W3NbS4Se4 (P3m1, trigonal) was studied in PBE+D3(BJ) (remark: doubtful), where its density of states within about 0.4 eV of the Fermi level equals 0.210 states/eV per atom.